{"formula": "A15 Ta3Au", "case": "biaxially strained by +3% in the (110) plane", "xc": "DFT (PBE)", "near-Fermi-level density of states (DOS, window half-width ≈ 0.2 eV) [states/eV per atom]": 1.333}
{"formula": "wurtzite gallium phosphide", "sg": "P6_3mc, No. 186", "case": "shear strain of +3.6% between the [0001] and [11-20] directions", "xc": "SevenNet-l3i5 (machine-learned potential)", "elastic strain energy [meV atom⁻¹]": 2.769, "shear stress [GPa]": 1.178}
{"formula": "Zn2PI", "case": "two-dimensional structure, at the lattice parameters of Zn2PBr", "xc": "PBE0@PBE", "remark": "doubtful", "E_vac − E_CBM [eV]": 1.78}
{"formula": "zinc-blende GaSb", "sg": "F-43m", "case": "at 2 GPa", "xc": "DFT-LDA", "average volume per atom [Å³ per atom]": 26.9}
{"formula": "CuO", "sg": "P42/mmc", "case": "-2% uniaxial strain along [100]", "xc": "DFT (PBE)", "near-Fermi-level density of states (DOS, window half-width ≈ 0.2 eV) [states/eV per atom]": 0.567, "average Fermi velocity [10⁵ m/s]": 2.897, "elastic strain energy [meV atom⁻¹]": 2.406, "σ_uniaxial (tensile > 0) [GPa]": -3.087}
{"formula": "NaLiAs2Se4", "sg": "Cm", "xc": "PET-OMAD-S (machine-learned potential)", "average volume per atom [Å³ per atom]": 22.4}
{"formula": "WZrSe4", "sg": "Pmn2_1, No. 31", "xc": "DFT-LDA", "average volume per atom [Å³ per atom]": 21.4}
{"formula": "WMoS2Se2", "sg": "P-6m2, No. 187", "case": "biaxially strained by +2.4% in the (0001) plane", "xc": "GFN1-xTB (tight binding)", "remark": "doubtful: it relaxed to a cell whose proportions differ from the given one's by over 8%; without LO-TO splitting", "ω_max(Γ) [1/cm]": 384}
{"formula": "CuNbO3", "sg": "R3c, No. 161", "xc": "r2SCAN meta-GGA", "remark": "doubtful", "hole conductivity effective mass (directional harmonic mean) [m₀]": 2.356}
{"formula": "molybdenum disulfide", "case": "two-dimensional structure, +1.6% in-plane uniaxial strain perpendicular to the shortest lattice vector", "xc": "DFT (PBEsol)", "VBM depth below vacuum [eV]": 5.97}
{"formula": "L12 Pt3Cd", "case": "at the lattice parameters of Pt3Zn", "xc": "DFT (PBE)", "near-Fermi-level density of states (DOS, window half-width ≈ 0.2 eV) [states/eV per atom]": 0.929}
{"formula": "NbAl5", "sg": "R-3c, No. 167", "xc": "PET-OMat-S (machine-learned potential)", "min. optical phonon freq. at Γ (imag. as negative) [1/cm]": 145.1}
{"formula": "In4B4As3Sb5", "sg": "Pmm2, No. 25", "case": "uniaxially strained by +0.75% along [100]", "xc": "r2SCAN meta-GGA", "calculated band gap [eV]": 0.00}
{"formula": "ZrZn2In", "sg": "P4/mmm, No. 123", "xc": "revPBE", "near-Fermi-level density of states (DOS, window half-width ≈ 0.2 eV) [states/eV per atom]": 0.365, "average Fermi velocity [10⁵ m/s]": 5.890}
{"formula": "Ga2TeSe", "sg": "P-6m2, No. 187", "xc": "r2SCAN+D3(BJ)", "bulk modulus B0 [GPa]": 28}
{"formula": "calcium carbide", "sg": "I4/mmm, No. 139", "xc": "DFT (PBEsol)", "heat of formation [eV per atom]": 0.07, "observed": "formation enthalpy = -59.8 kJ/mol (C11, 298 K)"}
{"formula": "CoAgCu2Al6", "sg": "P3m1, No. 156", "xc": "SevenNet-l3i5 (machine-learned potential)", "G_Hill [GPa]": 34.07, "polycrystalline Young's modulus (Hill) [GPa]": 92.33, "elastic stiffness constant C11 [GPa]": 163.9, "elastic stiffness constant C12 [GPa]": 95.47, "elastic stiffness constant C13 [GPa]": 75.42, "elastic stiffness constant C33 [GPa]": 141.3}
{"formula": "CaHgOS", "sg": "P6_3mc, No. 186", "case": "+1.6% biaxial (0001) strain at constant perpendicular cell length", "xc": "DFT-LDA", "elastic strain energy [meV atom⁻¹]": 5.023, "half-trace of the in-plane stress tensor (compression negative) [GPa]": 2.563}
{"formula": "TiVO4", "sg": "Cmmm, No. 65", "xc": "revTPSS", "magnetic moment [μ_B/atom]": 0.17}
{"formula": "PbCdSSe", "sg": "Pmm2, No. 25", "xc": "PET-OMat-S (machine-learned potential)", "min. optical phonon freq. at Γ (imag. as negative) [1/cm]": 32.07}
{"formula": "CdMnO2", "sg": "C2/m, No. 12", "case": "uniaxially strained by +1.6% along [100]", "xc": "DFT (PBE)", "calculated band gap [eV]": 0.00}
{"formula": "SmCo6Sn6", "sg": "P6/mmm", "xc": "DFT (PBE)", "heat of formation [eV per atom]": -0.14}
{"formula": "alpha-quartz SiO2", "sg": "P3221", "xc": "DFT (PBEsol)", "bulk modulus B0 [GPa]": 32, "observed": "bulk modulus = 39 GPa (quartz, 298 K)"}
{"formula": "Pd3NiSi8", "sg": "Cmmm, No. 65", "case": "at the lattice parameters of Co3NiSi8", "xc": "PW91", "near-Fermi-level density of states (DOS, window half-width ≈ 0.4 eV) [states/eV per atom]": 0.276}